DFT-r2SCAN gives the La₆GeTe₅(010) surface (space group C2/m) (d_slab = 6.7 Å) a surface energy γ of 0.69 J/m^2.

HSEsol+SOC gives the Rb₂TeCl₂Br₄(101) surface (space group I4/m) (d_slab = 12.2 Å) (remark: doubtful: it includes the strain energy of another functional's geometry) a surface energy γ of 0.04 J/m^2.

DFT-PBEsol gives the Ir₂PtGe₄(001) surface (space group C2/m) (d_slab = 11.3 Å) a surface energy γ of 1.49 J/m^2.

MACE-MPA-0 (machine-learned potential) gives the (001) surface of wolframite-type InVO4 (space group P2/c) (9.8 Å film) a surface energy γ of 0.79 J/m^2.

DFT (LDA) predicts that the (110) surface of MgZrZn2 (space group P4/mmm) (6.5 Å film) (remark: doubtful: it includes the strain energy of another functional's geometry) has a surface energy γ of 1.65 J/m^2.

r2SCAN+rVV10+SOC predicts that the Hf₂AlSi₂(100) surface (space group Immm) (d_slab = 5.7 Å) has a surface energy γ of 2.16 J/m^2.

DFT-HSE06 predicts that the HfNbAg(100) surface (space group P4/nmm) (d_slab = 5.1 Å) (remark: doubtful: it includes the strain energy of another functional's geometry) has a surface energy γ of 1.95 J/m^2.

DFT-PBEsol predicts that the Ba₂AgIn₂(010) surface (space group C2/m) (d_slab = 5.2 Å) has a surface energy γ of 0.60 J/m^2.

SOGGA predicts that the Cd₂Hg₃S₃Se₂(010) surface (space group Imm2) (d_slab = 6.3 Å) (remark: doubtful: it includes the strain energy of another functional's geometry) has a surface energy γ of 0.30 J/m^2.

r2SCAN+D3(BJ) predicts that the (100) surface of In2GaAsSb2 (space group I-4m2) (4.4 Å film) (remark: doubtful: it includes the strain energy of another functional's geometry) has a surface energy γ of 0.52 J/m^2.

DFT (LDA) predicts that the TlInF₃(010) surface (space group C2/m) (d_slab = 6.5 Å) (remark: doubtful: it includes the strain energy of another functional's geometry) has a surface energy γ of 0.48 J/m^2.

DFT-PBEsol gives the Co₄Pt₂Cu(112̄0) surface (space group R3̄m) (d_slab = 5.2 Å) a surface energy γ of 2.31 J/m^2.

DFT-PBEsol gives the (010) surface of Ni3AgSn3 (space group Cm) (4.1 Å film) a surface energy γ of 1.15 J/m^2.

MACE-MPA-0 (machine-learned potential) predicts that the In₃Al₂PSb₄(010) surface (space group Cm) (d_slab = 4.4 Å) has a surface energy γ of 0.36 J/m^2.

rVV10 gives the Ag₃PSe₄(100) surface (space group Pmn2₁) (d_slab = 7.8 Å) (remark: doubtful: it includes the strain energy of another functional's geometry) a surface energy γ of 0.40 J/m^2.

DFT (LDA) gives the Ag₂HgGeS₂Te₂(110) surface (space group Fmm2) (d_slab = 6.0 Å) (remark: doubtful: it includes the strain energy of another functional's geometry) a surface energy γ of 0.37 J/m^2.

PET-OMat-S+D3(BJ) (machine-learned potential) gives the NaIrS₂(112̄0) surface (space group P3̄m1) (d_slab = 7.3 Å) a surface energy γ of 1.44 J/m^2.

MS-PBEl gives the TaPdZn₂(110) surface (space group P4/mmm) (d_slab = 8.1 Å) (remark: doubtful: it includes the strain energy of another functional's geometry) a surface energy γ of 1.78 J/m^2.

vdW-DF2 gives the CdHg₂SeTe₂(010) surface (space group Cmc2₁) (d_slab = 11.7 Å) (remark: doubtful: it includes the strain energy of another functional's geometry) a surface energy γ of 0.18 J/m^2.

DFT-r2SCAN predicts that the Er(0001) surface (space group P6₃/mmc) (d_slab = 8.6 Å) (remark: doubtful) has a surface energy γ of 0.51 J/m^2.

DFT-r2SCAN gives the MgAg₂SiTe₄(100) surface (space group I4̄2m) (d_slab = 12.6 Å) a surface energy γ of 0.43 J/m^2.

AM05 predicts that the (010) surface of MgHgS2 (space group Pna21) (8.1 Å film) (remark: doubtful: it includes the strain energy of another functional's geometry) has a surface energy γ of 0.37 J/m^2.

r2SCAN+rVV10 predicts that the (11-20) surface of Hf2PSe (space group R3m) (7.2 Å film) (remark: doubtful: it includes the strain energy of another functional's geometry) has a surface energy γ of 1.54 J/m^2.

MS0 gives the YRuSn₂(001) surface (space group Cmcm) (d_slab = 3.7 Å) (remark: doubtful: it includes the strain energy of another functional's geometry) a surface energy γ of 1.41 J/m^2.